Simulation summary

CaI₂ (calcium diiodide) (space group Pnnm, #58), +1.6% uniaxial strain parallel to [010] by PBEsol -> energy relative to the unstrained cell 0.509 meV/atom, uniaxial stress, positive in tension 0.258 GPa
Tl2InGaSe4 (space group I-42m) by MACE-MPA-0 (machine-learned potential) -> lowest optical phonon at the zone centre (negative if imaginary) -27.96 cm⁻¹
MoS₂ (molybdenum(IV) sulfide), nanosheet, uniaxially strained in-plane by -0.8%, normal to a shortest lattice vector by GFN1-xTB (tight binding) (remark: without LO-TO splitting) -> top optical phonon 411 cm⁻¹
antifluorite potassium hexabromoosmate(IV), -2% uniaxial strain parallel to [001] by PBEsol -> net moment 0.22 μB per atom
SmSbTe (space group P4/nmm, #129) by PBEsol -> net moment 1.78 μB per atom
TiWO₅ (space group Pmm2, #25) by r2SCAN -> volume 13.2 Å³ per atom
TiSnS₄ (space group P3m1, #156), (0001) plane strained biaxially by +1% by PBE+D3(BJ) -> lattice constant a 3.565 Å, lattice constant c 11.41 Å, density 3.898 g/cm³, mean distance to the nearest neighbour 2.505 Å, shortest distance from Sn to its first shell of neighbours 2.554 Å, longest distance from Sn to its first shell of neighbours 2.556 Å
tetragonal barium titanium oxide, (001) plane strained biaxially by -3.6% by PBE -> energy relative to the unstrained cell 19.90 meV/atom, mean in-plane stress, positive in tension -5.107 GPa